an optimally tuned hybrid (PBE-based) gives Bi4Ta2O11 (space group P-1) a tuned short-range exact-exchange admixture of 21.8 % and a spread of the Wannier function used for tuning of 1.17 Å². r²SCAN gives Y5Si3 (space group P63/mcm) a D_calc of 4.43 g/cm³, an E_hull (compound itself excluded from the hull) of -54 meV atom⁻¹, an energy of cohesion of 5.11 eV/atom and a total DOS at the Fermi energy of 0.51 per eV per atom. As measured, Y5Si3 (P63/mcm) has a density of 4.46 g/cm³ (Mn5Si3 type). r²SCAN predicts that Fe2TiGa (space group Fm-3m) has a magnetic moment of 0.93 μ_B/atom. HSE gives OsSe2 (space group Pnnm, #58) a computed band gap of 0.94 eV. r²SCAN gives the (33-1) surface of Cd3Se2S (space group Cc) a γ_surf of 0.40 J/m^2. HSE gives Ba3Al2N4 (space group Pnna, #52) a computed direct band gap of 2.72 eV. r2SCAN+rVV10 gives ScTi2Sn (space group Cmcm, #63) an elongation of the equilibrium crystal habit of 1, a flatness of the Wulff construction of 1.66, a proportion of the equilibrium particle surface occupied by the dominant facet type of 40 %, a weighted surface energy of the Wulff shape of 1.518 J/m^2, an energy of formation for a particle 5 nanometres in size of -0.198 eV/atom and an equilibrium crystal shape (ECS) sphericity Ψ of 0.88. GGA-PBEsol predicts that Ba15Sn8MoTe24 (space group P1, #1) has a largest atom-resolved magnetic moment of 2.06 μ_B, a magnetization of 0.02 T, a Fermi-level spin polarization magnitude of 52 % and an energy by which FM order is favored over the best competing order of 6 meV per magnetic atom. r2SCAN+rVV10 gives LaAlS3 (space group Pnma) (gap: HSE06, wavelength: 589, thickness: 500) a computed Kane energy EP of the lowest direct interband transition of 0.00 eV. HSE predicts that Sr7CaTi12O32 (space group Cm) has a V/N of 13.1 Å3/atom. r²SCAN gives Mg2Au5 (space group C2/c, #15) a D_calc of 14.06 g/cm³, an E_hull (compound itself excluded from the hull) of 34 meV atom⁻¹, an energy of cohesion of 3.34 eV/atom and a total DOS at the Fermi energy of 0.26 per eV per atom. GGA-PBEsol predicts that a (2 1 0)-oriented surface of Co2ZnSi (space group Fm-3m, #225) (ISPIN = 1) has a work function φ of 4.47 eV.